First-principles data

According to PET-OMat-S (machine-learned potential), NiTa [No. 129] (remark: without LO-TO splitting) has a highest zone-center phonon frequency of 233 cm-1.